crystal, space group, theory, result
Pd5AuAl3, P63/mcm, DFT (r2SCAN), formation energy -0.71 eV/atom
InYTeO6, "P-31c, #163", DFT (r2SCAN), elastic constant (C11) 281 GPa; elastic constant (C12) 135 GPa; elastic constant (C13) 101 GPa; elastic constant (C33) 165 GPa; elastic constant (C44) 84.3 GPa; elastic constant (C15) 16.7 GPa
NpSe3, "P2_1/m, #11", r2SCAN+rVV10, states at the Fermi level 0.10 per eV per atom
BiSm3Rb4Se8, "R-3m, #166", r2SCAN+rVV10, formation energy -1.75 eV/atom
Hg2TlCsSe4, "I222, #23", r2SCAN+rVV10, energy above hull 15 meV/atom; cohesive energy 2.46 eV/atom; density 6.55 g/cm³; formation energy with spin-orbit coupling -0.539 eV/atom
CaSr6Ba2, "C2/m, #12", DFT (r2SCAN), net magnetic moment 0.06 μB/atom
C6H8ClNO, "P2_1/c, #14", r2SCAN with spin–orbit coupling, valence spin splitting 0.00 meV; valence spin splitting coefficient α 0.00 eV Å; conduction spin splitting 0.00 meV; conduction spin splitting coefficient α 0.00 eV Å
Ba2MgB2O6, "R-3m, #166", DFT (r2SCAN), hole mass (in the ab plane) 1.1 m_e; hole mass (along c) 7.0 m_e
Mg4BaGe3, "P4/mmm, #123", DFT (r2SCAN), sunlight absorbed by an opaque piece 54 %; daylight through a 10 nm film 19 %; width of hyperbolic range 0.00 eV; mean interband ε2 from 800 to 2500 nm 5.2
GaIr2Ta2Sb, "I-42d, #122", hybrid DFT (HSE06), calculated band gap 1.37 eV
Y3CeNa3Se8, "R-3m, #166", r2SCAN+rVV10, "electrons per atom (filled shells, Ce 5d) 2.2; electrons per atom (filled shells, Ce 4f) 1.0; band centre from the valence band top (filled shells, Ce 4f) -0.49 eV; electrons per atom (filled shells, Y 4d) 1.8; electrons per atom (filled shells, Se 4p) 4.8; band centre from the valence band top (filled shells, Se 4p) -1.43 eV"
Al5Y4La, "P4/mmm, #123", DFT (r2SCAN), permittivity at 633 nm (ε1) -3.6; permittivity at 633 nm (ε2) 32
PdRuAs, "F-43m, #216", DFT (r2SCAN), plasma frequency 5.79 eV; rms Fermi velocity 6.90 ×10⁵ m/s; resistivity times mean free path 10.3 ×10⁻¹⁶ Ω m²
VTaO4, "Cmmm, #65", r2SCAN+U shifted to the HSE06 gap, refractive index at long wavelengths 2.24; electronic permittivity 5.03; refractive index at 589 nm 2.34; birefringence at long wavelengths 0.257; birefringence at 589 nm 0.308; onset of direct absorption at 1 per μm 2.93 eV
SnGa2Pt2RhY3, "Amm2, #38", DFT (r2SCAN), nearest neighbours (Rh–Ga) 2.63 Å; nearest neighbours (Rh–Sn) 2.72 Å; nearest neighbours (Pt–Ga) 2.79 Å; nearest neighbours (Y–Rh) 2.85 Å; nearest neighbours (Y–Pt) 2.89 Å
Sc4AuTeSe2, "P2/m, #10", DFT (r2SCAN), width of hyperbolic range 0.00 eV; mean interband ε2 from 800 to 2500 nm 25